Calculated properties

[r2SCAN + T-matrix] 4H-SiC, molybdenum incorporated on the silicon sublattice (Mo_Si), 4H polytype, quasi-cubic (k) Si site, neutral, 2 unpaired electrons (remark: not checked against measurements; leaves out scattering by the defect's spin or reorientation): lowest-lying phonon scattering resonance frequency, phase-shift derived, sharp or broad = 3.8 THz